{"compound": "amorphous InGaZnO4", "system": "O atom (bonded to 1 In, 1 Ga and 2 Zn; 3.44 Å from the defect) at an O vacancy (charge 0; the missing O was bonded to 3 In; nearest metals In at 1.7 Å, In at 1.8 Å, In at 2.1 Å, Zn at 3.1 Å and In at 3.2 Å)", "method": "DFT-r2SCAN", "remark": "not checked against measurements; a learned potential made the glass; with the core hole its sign may differ", "initial-state O 1s binding-energy shift (relative to its element's mean in the defect-free film) [eV]": 0.66, "initial-state O 1s binding-energy shift (relative to the same atom without the defect) [eV]": -0.23}